Computed values

compound  space group  case  theory  result
ZrCoC  P-62m  (10-10) surface, 5.1 Å film  r2SCAN+SOC  work function 3.3 eV
(11-20) NiRu3 surface  P-6m2, No. 187  8.0 Å thick film  optB86b-vdW  work function 4.7 eV
AgCu5Ni  I4mm, No. 107  neutral Ag vacancy, calculated in a cell of 35 atoms  r²SCAN  density of states N(E) averaged over approximately E_F ± 0.4 eV 0.541 states/eV per atom
C3Nb2Ta4  P3m1, No. 156  neutral B interstitial, calculated in a cell of 36 atoms  HSE  density of states N(E) averaged over approximately E_F ± 0.4 eV 0.225 states/eV per atom